Task: estimate the r2SCAN result for manganese iron nitride (MnFeN2) (I-42d).
Answer: elastic shear modulus 56 GPa and modulus of elasticity 152 GPa

Q: What does r2SCAN+U give for orthorhombic perovskite lanthanum chromite?
A: The elastic shear modulus is 99 GPa and the modulus of elasticity is 252 GPa.

Task: estimate the r2SCAN result for cerium copper selenide (CeCuSe2) (P2_1/c).
Answer: elastic shear modulus 34 GPa and modulus of elasticity 86 GPa

Task: estimate the r2SCAN+U result for CuMoO4 (C2/c).
Answer: elastic shear modulus 31 GPa and modulus of elasticity 72 GPa

Q: What does r2SCAN+rVV10 give for Na4MgWO6 (Fdd2)?
A: The elastic shear modulus is 70 GPa and the modulus of elasticity is 169 GPa.

Task: estimate the r2SCAN result for manganese gallium germanide (Mn4GaGe) (P4/nmm).
Answer: elastic shear modulus 57 GPa and modulus of elasticity 139 GPa

Q: What does r2SCAN+U give for Na4FeOsW2O12 (P-1)?
A: The elastic shear modulus is 95 GPa and the modulus of elasticity is 232 GPa.

Q: What does r2SCAN give for AgCd2(PO4)2 (I4cm)?
A: The elastic shear modulus is 12 GPa and the modulus of elasticity is 34 GPa.

Task: estimate the r2SCAN+rVV10 result for TiAsTe (Immm).
Answer: elastic shear modulus 73 GPa and modulus of elasticity 173 GPa

Q: What does r2SCAN give for Mg7Si2Sb2 (Cmm2)?
A: The elastic shear modulus is 34 GPa and the modulus of elasticity is 82 GPa.

Task: estimate the r2SCAN result for sodium calcium yttrium telluride (NaCaYTe3) (P3m1).
Answer: elastic shear modulus 18 GPa and modulus of elasticity 45 GPa

Q: What does r2SCAN give for intermetallic Mg2CoPd (Fm-3m)?
A: The elastic shear modulus is 47 GPa and the modulus of elasticity is 120 GPa.

Q: What does r2SCAN+U give for indium titanium fluoride (InTiF6) (P-1)?
A: The elastic shear modulus is 23 GPa and the modulus of elasticity is 51 GPa.

Task: estimate the r2SCAN+rVV10 result for Rb12GaGe4VS18 (Cm).
Answer: elastic shear modulus 8 GPa and modulus of elasticity 22 GPa

Q: What does r2SCAN give for Th3SeS2 (P-6m2)?
A: The elastic shear modulus is 45 GPa and the modulus of elasticity is 117 GPa.

Q: What does r2SCAN give for (NO2)Zr2(PO4)F6 (I4_1md)?
A: The elastic shear modulus is 11 GPa and the modulus of elasticity is 30 GPa.